Simulation summary

Q: What does PBEsol on r2SCAN+rVV10 geometries give for a slab model of the orthorhombic Pca21 ZrO2 (010) surface (free-standing, 6 cation layers) (bulk P along [001], H2O surface density of 2 per 27 Å² on each of the two faces) (remark: not checked against measurements; sensitive to the arrangement of H)?
A: The magnitude of the vacuum potential step across the slab is 0.00 eV.

Task: estimate the HSE06 on r2SCAN+rVV10 geometries result for a free-standing (-101) film of 8 cation layers cut from monoclinic (P21/c) HfO2 (with 3 × (O replaced by NH) on each face per 35 Å² cell) (remark: not checked against measurements; sensitive to the arrangement of H).
Answer: magnitude of the vacuum potential step across the slab 0.01 eV and ionization energy shift with respect to the bare film (referenced to the bulk band edge, average of both faces) -1.67 eV

Task: estimate the LDA on r2SCAN+rVV10 geometries result for a free-standing (112) slab of tetragonal (P42/nmc) Hf0.5Zr0.5O2 with 8 cation layers (planes indexed in a 3.6 × 3.6 × 5.2 Å lattice, alternating hafnium and zirconium planes, NH replacing oxygen at 3 site(s) per 37 Å² on each face) (remark: not checked against measurements; sensitive to the arrangement of H).
Answer: magnitude of the vacuum potential step across the slab 0.01 eV